| Compound | Space group | Method | Result |
|---|---|---|---|
| C₄H₁₀ClN | #62 | r2SCAN+rVV10 | mean Bader basin volume (C) 8.5 Å³; mean Bader basin volume (H) 6.1 Å³; mean Bader basin volume (N) 11.4 Å³; mean Bader basin volume (Cl) 35.0 Å³ |
| CaGe₂NbO₇ | #5 | r2SCAN | effective density of valence states at 300 K 9.3e+20 per cm³ |
| YScIn₂Te₄ | #10 | HSE06 | calculated band gap 0.00 eV |
| Th₉PaO₂₀ | #2 | r2SCAN | magnetisation 0.027 T |